Zr2CoNi(010) surface in No. 11, 4.0 Å film
functional: DFT-PBEsol
work function Φ: 4.01 eV

Ta9Nb2 in C2/m, (110) surface, 8.9 Å film
functional: DFT-PBEsol
work function Φ: 4.17 eV

Ru2Co5, (0001) surface slab, about 14 Å thick ({111} on the underlying cubic axes)
functional: MS1
work function Φ: 5.40 eV

SrScPt2Zn(100) surface in No. 119, 6.3 Å film
functional: DFT-PBEsol
work function Φ: 3.61 eV

Ni2CuSb(110) surface in No. 225, 8.3 Å film
functional: MS-B86bl
work function Φ: 4.52 eV

Cu5Ge(100) surface in No. 12, 15.3 Å film
functional: DFT (LDA)
work function Φ: 4.58 eV

Co3Pt3Ni2(100) surface in No. 71, 5.4 Å film
functional: DFT-HSE06
work function Φ: 4.51 eV

Ag5Al(10-10) surface in No. 189, 17.1 Å film
functional: HSEsol
work function Φ: 4.06 eV

Zr4InGeN2(11-20) surface in No. 187, 8.1 Å film
functional: DFT-r2SCAN
work function Φ: 3.24 eV

Ba2LaAu(110) surface in No. 99, 13.8 Å film
functional: r²SCAN+rVV10
work function Φ: 2.41 eV

BaSrCuGe, (11-20) surface slab, about 9 Å thick (on the ordered crystal's own axes), with Li for the outermost Ba
functional: DFT-r2SCAN
remark: doubtful
work function Φ: 3.07 eV

CaTaGe(101) surface in No. 129, 14.3 Å film
functional: AM05
work function Φ: 1.75 eV